DFT results

Sr3Cr2Ge4O14 (P1, triclinic) / DFT (r2SCAN) / net moment: 0.26 μB/atom
GeTiCSn (P3m1, trigonal), at the lattice parameters of GeSiCSn / DFT (PBE) / calculated band gap: 0.00 eV
cubic SrHfO3 (Pm-3m) / DFT (PBEsol) (remark: doubtful) / hole mass (harmonic mean over directions): 1.247 m_e
IrNi3Si4 (Pm, monoclinic) / DFT (r2SCAN) / shortest distance from Si to its first shell of neighbours: 2.265 Å / longest distance from Si to its first shell of neighbours: 2.687 Å